Task: estimate the r2SCAN+rVV10 result for a free-standing (211) slab of antipolar orthorhombic (Pbca) HfO2 with 5 cation layers (Miller indices referred to a 10.0 × 5.2 × 5.0 Å cell, under +3% biaxial strain, clean surfaces) (remark: not checked against measurements).
Answer: mean QTAIM charge of the cations in cation plane 1 from the surface with the higher vacuum level 2.63 e, mean QTAIM charge of the cations in cation plane 2 from the surface with the higher vacuum level 2.67 e, mean QTAIM charge of the cations in cation plane 3 from the surface with the higher vacuum level 2.66 e, mean QTAIM charge of the cations in cation plane 4 from the surface with the higher vacuum level 2.65 e and mean QTAIM charge of the cations in cation plane 5 from the surface with the higher vacuum level 2.62 e

Q: What does r2SCAN+rVV10 give for a substrate-free Hf0.5Zr0.5O2 film 5 cation layers thick, cut parallel to the (-111) plane of the monoclinic P21/c crystal (clean (1×2) slab, Hf planes alternating with Zr planes) (remark: not checked against measurements)?
A: The mean QTAIM charge of the cations in cation plane 1 from the surface (top and bottom averaged) is 2.63 e, the mean QTAIM charge of the cations in cation plane 2 from the surface (top and bottom averaged) is 2.67 e and the mean QTAIM charge of the cations in cation plane 3 from the surface (top and bottom averaged) is 2.67 e.